First-principles data

1. In3Sn5 (space group Pmmm), neutral In vacancy (next to 4 In and 8 Sn), 32-atom cell: GGA-PBEsol mean outward shift of the defect site's first shell of neighbours -0.095 Å, largest shift of a host atom 0.177 Å
2. Zn2MnBa2As2O2 (space group No. 139): r²SCAN density of states within about 0.4 eV of the Fermi level 0.053 states/eV per atom, spin polarisation near the Fermi level 31.47 %, largest spin moment on one atom 4.176 μB